DFT results

* one Br atom on suspended monolayer hexagonal BN with a single B vacancy, its 3 rim atoms substituted with O: transition-state theory on r2SCAN+rVV10 (remark: not checked against measurements; bonds of the sheet break open; the atom probably desorbs more easily than it passes; rough, by a factor of ten or more; no tunnelling) log₁₀ of the rate in s⁻¹ of crossing the membrane's permeation barrier from the landing site (T = 25 °C) -71.6, log10 of the attempt frequency in s⁻¹ for penetrating the sheet from the landing site, 25 °C 10.9, log₁₀ of the rate in s⁻¹ of crossing the membrane's permeation barrier from the landing site (T = 400 °C) -25.6, log10 of the attempt frequency in s⁻¹ for penetrating the sheet from the landing site, 400 °C 10.9
* one He atom on free-standing graphene with a trivacancy: transition-state theory on r2SCAN+rVV10 (remark: not checked against measurements; assumes that the spin changes freely; rough, by a factor of ten or more; no tunnelling) log10 of the permeation rate per pore in s⁻¹ from the gas at 1 bar and 25 °C -17.1, log10(A/s⁻¹) for barrier crossing through the sheet, per pore, from the gas at 1 bar and 25 °C 5.8, log10 of the permeation rate per pore in s⁻¹ from the gas at 1 bar and 400 °C -3.8, log10(A/s⁻¹) for barrier crossing through the sheet, per pore, from the gas at 1 bar and 400 °C 6.3
* one O atom on free-standing graphene with a single C vacancy whose 3 rim atoms are replaced by N: transition-state theory on RPBE-D3(0) on r2SCAN+rVV10 geometries (remark: not checked against measurements; bonds of the sheet break open; rough, by a factor of ten or more; no tunnelling) log₁₀ of the rate in s⁻¹ of crossing the membrane's permeation barrier from the landing site (T = 25 °C) -29.0, log₁₀ of the rate in s⁻¹ of crossing the membrane's permeation barrier from the landing site (T = 400 °C) -5.8
* one Br atom on free-standing graphene with a 21.8° tilt boundary of pentagons and heptagons: transition-state theory on r2SCAN+rVV10 (remark: not checked against measurements; bonds of the sheet break open; a lower site may be missing; the atom probably desorbs more easily than it passes; rough, by a factor of ten or more; no tunnelling) log₁₀ of the rate in s⁻¹ of crossing the membrane's permeation barrier from the landing site (T = 25 °C) -170.7, log10 of the attempt frequency in s⁻¹ for penetrating the sheet from the landing site, 25 °C 10.5, log₁₀ of the rate in s⁻¹ of crossing the membrane's permeation barrier from the landing site (T = 400 °C) -69.7, log10 of the attempt frequency in s⁻¹ for penetrating the sheet from the landing site, 400 °C 10.6
* one Ar atom on free-standing graphene with a trivacancy: transition-state theory on rev-vdW-DF2 on r2SCAN+rVV10 geometries (remark: not checked against measurements; assumes that the spin changes freely; rough, by a factor of ten or more; no tunnelling) log10 of the permeation rate per pore in s⁻¹ from the gas at 1 bar and 25 °C -73.0, log10 of the permeation rate per pore in s⁻¹ from the gas at 1 bar and 400 °C -29.2